[r2SCAN+rVV10] amorphous SiO2 surface carrying 4.1 × 10¹⁴ OH/cm², band of the Si-O stretch of OH bonded to Si (mixed with the bend of OH bonded to Si; motion of the slab's own bonds; the higher in wavenumber of 2 such; one mode per cell) at the reacting site after the step O-H* + SiH3(NiPr2) → O-SiH3* + HNiPr2, in-plane cell area of 1.5 nm² (remark: not checked against measurements; one small patch, and a learned potential made the glass; the product may have lower forms): infrared intensity (per cell, field normal to the surface) = 0.6 km/mol
[r2SCAN+rVV10] single Cu adatom on the Mo(110) surface whose outermost layer is one-quarter Ta (remark: the added element's arrangement is assumed): distance to the nearest Mo atom (at the easiest hop's saddle) = 2.45 Å, height above the clean surface's outermost atom (at the easiest hop's saddle) = 2.02 Å, Bader charge (at the easiest hop's saddle) = -0.27 e, magnitude of its Hirshfeld spin moment (at the easiest hop's saddle) = 0.00 μB
[r2SCAN with semicore states] reduced-density amorphous InGaZnO4 (ρ = 4.75 g cm⁻³), Zn atom (bonded to 5 O at 1.90 to 2.37 Å), defect-free, melt-quenched sample 2 (remark: such values missed their lab check; a learned potential made the glass): quadrupole coupling C_Q of ⁶⁷Zn = 15.9 MHz
[RPBE + harmonic transition-state theory on rescaled r2SCAN geometries and vibrations] Ru (P63/mmc), O migration by the interstitial mechanism, in the fastest direction, along [001], under 1 bar of O2, as if the solution stayed dilute and no compound formed (remark: the same calculation in r2SCAN missed its lab check on diffusivities; reaching this path from the most stable site may cost more): log10 of the permeability in atoms/(m s) (100 °C) = -17.4, log10 of the permeability in atoms/(m s) (400 °C) = -1.8, log10 of the permeability in atoms/(m s) (800 °C) = 5.5